Computed values

ordered Cs2SeTe0.5S1.5 in P1, P1-ordered, unlike-pair fraction 25%
functional: HSE06
remark: doubtful: a label or description may not fit the structure that was computed
energy relative to the P1 order with 75% unlike pairs: 0.000 meV/atom